{"formula": "In-Ga-Zn oxide (amorphous, 1:1:2 metal atomic ratio)", "case": "metal atom (of those within 4 Å) whose 1s level changes most at an O vacancy (charge +2)", "xc": "LAK ΔSCF on r2SCAN geometries", "remark": "not checked against measurements; a learned potential made the glass; some sites aren't minima in HSE06; most sites include a lasting rearrangement of the glass", "1σ spread of the Ga 2p core-level binding-energy shift over 6 sites where that atom is Ga [eV]": 0.27}
{"formula": "InGaZnO4 in a low-density amorphous state at 5.53 g/cm³", "case": "nearest metal to an H on metal at interstitial H (charge -1)", "xc": "LAK ΔSCF on r2SCAN geometries", "remark": "not checked against measurements; a learned potential made the glass; most sites include a lasting rearrangement of the glass; most sites probably have a lower form", "1σ spread of the Ga 2p core-level binding-energy shift over 8 sites where that atom is Ga [eV]": 0.21}